Computed values

Calculations on HfSbAs in #129 with r²SCAN yield a DOS at the Fermi level of 0.43 per eV per atom.